r²SCAN+rVV10 predicts that non-crystalline SnO2-MgO (molar ratio 76:24) (remark: a learned potential made the glass) has a Cahill-Pohl minimum thermal conductivity at room temperature of 1.0 W/m-K, a Cahill-Pohl minimum thermal conductivity at high temperature of 1.1 W/m-K, a longitudinal sound velocity of 5.38 km s⁻¹ and a S-wave velocity of 2.84 km s⁻¹.